With r²SCAN+rVV10, we obtain for the (101) surface of NdSb2 (space group Cmce) a work function of 4.23 eV. Calculations on the (10-11) surface of Chevrel phase LiMo6Se8 (space group R-3) with r2SCAN meta-GGA yield a work function of 5.22 eV. With r2SCAN meta-GGA, we obtain for the (211) surface of CaPd2As (space group Pnma) a work function of 3.83 eV. Calculations on a (0001) slab of Ge$_3$Te$_4$ (space group R-3m) with r²SCAN+D4 yield a work function of 4.89 eV. Calculations on a (0 0 1) slab of ZrTaSb (space group I4/mmm) with r2SCAN meta-GGA yield a work function of 3.19 eV. With r2SCAN meta-GGA, we obtain for a (10-13) slab of hcp hafnium a work function of 3.48 eV. In the lab, Hf (P63/mmc) shows a work function of 3.65 eV (polycrystal, preferred literature value). Calculations on a (3 1 0) slab of Ti$_5$Os (space group C2/m) with r2SCAN meta-GGA yield a work function of 4.38 eV. Calculations on a (2 0 -1) slab of WGeAs (space group C2/m) with r2SCAN meta-GGA yield a work function of 4.92 eV. With r2SCAN meta-GGA, we obtain for the (01-18) surface of Mo4Ru (space group R-3m) a work function of 4.44 eV. Calculations on a (1 1 0) slab of LuWN$_2$ (space group Pnma) with r²SCAN+rVV10 yield a work function of 3.63 eV. With r2SCAN meta-GGA, we obtain for a (1 0 1) slab of NaHgIn (space group Pnma) a work function of 3.22 eV. Calculations on the (101) surface of Sc2NiGa8 (space group P4/mmm) (no spin) with r2SCAN meta-GGA yield a work function of 4.09 eV. With r2SCAN meta-GGA, we obtain for a (1 3 0) slab of Zr$_3$AuS (space group Cmcm) a work function of 3.82 eV. Calculations on a (1 5 1) slab of MnNi$_5$ (space group Cmmm) with r2SCAN meta-GGA yield a work function of 4.51 eV. With r2SCAN meta-GGA, we obtain for the (211) surface of YbIn3 (space group Pm-3m) a work function of 3.70 eV. With r2SCAN meta-GGA, we obtain for a (10-11) slab of Ni$_2$NbGa (space group P6$_3$/mmc) a work function of 4.30 eV. With r2SCAN meta-GGA, we obtain for the (221) surface of L12 ScAl3 (space group Pm-3m) a work function of 4.04 eV. With r2SCAN meta-GGA, we obtain for a (0 0 1) slab of Cr$_5$B$_3$ (space group I4/mcm) (non-spin-polarized) a work function of 4.75 eV. When Cr5B3 (I4/mcm) is measured, the work function is 2.74 eV (298 K). With r2SCAN meta-GGA, we obtain for a (1 0 0) slab of half-Heusler TiNiSb a work function of 4.01 eV. Calculations on a (0 1 0) slab of La$_4$GaTe$_3$ (space group P2/c) with r2SCAN meta-GGA yield a work function of 2.93 eV. Calculations on the (111) surface of LiMg3Ga3 (space group Cmcm) with r2SCAN meta-GGA yield a work function of 3.45 eV. With r2SCAN meta-GGA, we obtain for a (10-14) slab of LaNi$_3$Ge$_2$ (space group P6$_3$/mmc) (non-spin-polarized) a work function of 3.83 eV. With r2SCAN meta-GGA, we obtain for the (001) surface of Li5MoO5 (space group C2/m) a work function of 1.68 eV. With r2SCAN meta-GGA, we obtain for a (1 2 0) slab of NaEr$_4$Ge$_4$ (space group Pnma) a work function of 3.31 eV. With r2SCAN meta-GGA, we obtain for a (10-12) slab of niobium indium carbide MAX phase a work function of 3.62 eV. With r2SCAN meta-GGA, we obtain for a (0001) slab of TbGa$_3$ (space group P6$_3$/mmc) a work function of 3.87 eV. With r²SCAN+rVV10, we obtain for a (10-10) slab of Rb$_{12}$Au$_6$O (space group R-3) a work function of 2.04 eV. With r2SCAN meta-GGA, we obtain for a (1 1 2) slab of Mg$_3$Ir$_2$P$_2$ (space group Cmcm) a work function of 3.95 eV. Calculations on a (1 3 0) slab of Th$_2$Au$_3$Al$_4$Si$_2$ (space group Cmmm) with r2SCAN meta-GGA yield a work function of 3.35 eV. With r2SCAN meta-GGA, we obtain for a (10-14) slab of V$_3$Mo$_3$Si$_2$ (space group R32) a work function of 4.11 eV. With r2SCAN meta-GGA, we obtain for the (131) surface of TiNb5 (space group Cmmm) a work function of 4.57 eV. With r2SCAN meta-GGA, we obtain for a (1 0 0) slab of Nb$_3$Pd (space group Pm-3n) a work function of 4.09 eV.